SnPb3C2Ge2 (space group Pmm2, #25) was studied in MACE-MPA-0 (machine-learned potential), where its lowest optical phonon at the zone centre (negative if imaginary) equals 33.71 cm⁻¹.

ScAlN2 (space group R-3m) was studied in rev-vdW-DF2 (remark: doubtful: it includes the strain energy of another functional's geometry), where its energy relative to the R-3m order with 25% unlike pairs equals -2.964 meV/atom.

D022 VAl3 (space group I4/mmm) was studied in DFT (PBE), where its volume equals 15 Å³ per atom.

Nb2O5 (space group Pmm2, #25) was studied in DFT-LDA, where its theoretical band gap equals 1.3 eV. Experiment gives Nb2O5 (amorphous) a band gap of 3.4 eV.

Within rVV10, Ge2Sc2Te5 (space group P-3m1) (-1.2% biaxial strain in the (0001) plane) is found to have a volume of 29 Å³ per atom.

Within PBE+D3(BJ), 2H-VSe2 (in the unit cell of TaSe2) is found to have a largest spin moment on one atom of 0.958 μB.

ordered GaSb0.25As0.75 (space group P3m1, #156) was studied in revPBE, where its volume equals 26 Å³ per atom.

Within HSE06@PBE, a sheet of Hf2ZrS4Se2 is found to have a theoretical smallest direct gap of 2.018 eV.